With r²SCAN+rVV10, we obtain for the point defect Cu<sub>V</sub> in trirutile VTa<sub>2</sub>O<sub>6</sub> (1 of 4 replaced) (remark: not the ground state) a net magnetic moment of the simulation cell (spin only) of 8 μB and a maximum spin magnetic moment on a single atom of 2.055 μB.
Calculations on the (11-20) surface plane of calcium zirconium nickel antimonide CaZrNi<sub>2</sub>Sb<sub>2</sub> (space group #160) (4.3-Å-thick slab) with DFT (LDA) yield an electron affinity of 3.32 eV.
With hybrid DFT (HSE06), we obtain for the yttrium silver selenide YAgSe<sub>2</sub> (space group #19) a calculated E<sub>gap</sub> of 2.10 eV.
Calculations on the neutral point defect Ti<sub>Rh</sub> in Ti<sub>4</sub>Rh<sub>3</sub> intermetallic (space group #148) (Rh-rich case, periodic cell with 28 atoms) with DFT (LDA) (remark: doubtful: it includes the strain energy of another functional's geometry) yield a defect formation energy of 2.08 eV.
With HISS, we obtain for the neutral point defect Zn<sub>Cu</sub> in Mg<sub>2</sub>Cu<sub>3</sub>Zn intermetallic (space group #194) (36 atoms per supercell) an electronic DOS in a window of about ±0.4 eV centered on the Fermi energy of 0.269 states/eV per atom.
Calculations on the point defect Ti<sub>Ta</sub> in Ta<sub>2</sub>Nb<sub>2</sub>Mn intermetallic (space group #139) (1 of 10 replaced) with DFT-PBEsol yield a ΔE<sub>sub</sub> of 0.04 eV.
Calculations on Co substituting for Cu in Sr2Cu2HfSe5 (space group C2/m) (25% Co) with DFT (r2SCAN) yield a net magnetic moment of the simulation cell (spin only) of 2 μB and a maximum spin magnetic moment on a single atom of 1.921 μB.
When Ga0.25Al0.75As (alloy, F-43m) is measured, the band gap is 2.0 eV (300 K, indirect, Schottky barrier photoresponse). With SCAN, we obtain for ordered Ga<sub>0.25</sub>Al<sub>0.75</sub>As (space group #160) a calculated largest spacing between adjacent energy levels near the Fermi level of 1.561 eV and a calculated highest occupied to lowest unoccupied eigenvalue gap of 1.561 eV.
With TM, we obtain for Ni7PtAl4 (space group Pm) (remark: doubtful: it includes the strain energy of another functional's geometry) a formation energy of -0.54 eV/atom.
Calculations on Ti4Ru5Sn (space group P4/mmm) with PET-OMat-S (machine-learned potential) yield an incompressibility of 201 GPa.
With DFT (r2SCAN), we obtain for Ga3Al2P3Sb2 (space group Imm2) a formation energy of -0.42 eV/atom.
Calculations on the point defect Si<sub>Ga</sub> in Au<sub>9</sub>Ga<sub>2</sub>Bi intermetallic (space group #191) (1 of 6 replaced) with hybrid DFT (HSE06) yield a ΔE<sub>sub</sub> of 0.82 eV.
With HISS, we obtain for the (010) surface plane of Zr<sub>5</sub>FePt<sub>2</sub> intermetallic (space group #55) (10.3-Å-thick slab) a calculated E<sub>gap</sub> of 0.00 eV.
With DFT-PBEsol, we obtain for the point defect Al<sub>Ni</sub> in UNi<sub>4</sub>Zn intermetallic (space group #216) (1 of 16 replaced) an electronic DOS in a window of about ±0.4 eV centered on the Fermi energy of 1.453 states/eV per atom.
Calculations on the (001) surface plane of lisiguangite (BiPtCuS<sub>3</sub>) (12.5-Å-thick slab) with HISS (remark: doubtful: it includes the strain energy of another functional's geometry) yield a surface energy per unit area of 0.28 J m⁻².
Calculations on a (010) surface slab of NbW intermetallic (thickness ≈ 11 Å, indexed as {100} in the underlying cubic cell, Ta substituted for the outermost W) with DFT-PBEsol yield a work function Φ of 3.99 eV.
With AM05, we obtain for the neutral point defect H<sub>i</sub> in Pb<sub>2</sub>AsI (space group #160) (28-atom simulation cell, with respect to the elemental phases) (remark: doubtful: it includes the strain energy of another functional's geometry) a defect formation energy of 0.49 eV.
Calculations on SrBaGeAs<sub>2</sub> (space group #4) with DFT (r2SCAN) yield a hole eff. mass (directional harmonic avg.) of 0.777 m_0, a median energy of optical transitions of 3.250 eV and an enthalpy of mixing ΔH<sub>mix</sub> from the P21/c end members Ba<sub>2</sub>GeAs<sub>2</sub> and Sr<sub>2</sub>GeAs<sub>2</sub> of 9.002 meV atom⁻¹.
With DFT (r2SCAN), we obtain for the point defect Ba<sub>La</sub> in Th3P4-type La<sub>3</sub>Se<sub>4</sub> (1 of 12 replaced) an electronic DOS in a window of about ±0.4 eV centered on the Fermi energy of 0.681 states/eV per atom.
Calculations on the (11-20) surface plane of ordered Cd<sub>0.25</sub>Zn<sub>0.75</sub>Se<sub>0.75</sub>Te<sub>0.25</sub> (space group #156) (8.2-Å-thick slab) with hybrid DFT (HSE06) yield an electron affinity of 3.50 eV.
Calculations on Cs3RbPd2Se4 (space group Cm) with hybrid DFT (HSE06) yield a VRH shear modulus G of 11.64 GPa, a VRH-averaged elastic modulus E of 30.52 GPa, an enthalpy of mixing ΔH<sub>mix</sub> from the Immm end members Rb<sub>2</sub>PdSe<sub>2</sub> and Cs<sub>2</sub>PdSe<sub>2</sub> of 3.644 meV atom⁻¹, a Poisson's ratio (Hill) of 0.312, a polycrystalline longitudinal sound velocity of 2.849 km/s and a polycrystalline shear wave velocity of 1.491 km/s.
Calculations on the point defect Os<sub>Fe</sub> in Sc<sub>3</sub>Fe<sub>2</sub>Co<sub>7</sub> intermetallic (space group #166) (1 of 6 replaced) with SOGGA (remark: doubtful: it includes the strain energy of another functional's geometry) yield a ΔE<sub>sub</sub> of 0.31 eV.
Calculations on the neutral point defect F<sub>i</sub> in ordered Hf<sub>0.5</sub>Zr<sub>0.25</sub>Ti<sub>0.25</sub>O<sub>2</sub> (space group #111) (24-atom simulation cell, with respect to the elemental phases) with DFT-PBEsol yield a defect formation energy of 0.56 eV.
Calculations on the (100) surface plane of ordered CdSn<sub>0.5</sub>Si<sub>0.5</sub>P<sub>2</sub> (space group #82) (8.6-Å-thick slab) with SevenNet-l3i5 (machine-learned potential) yield a surface energy per unit area of 0.67 J m⁻².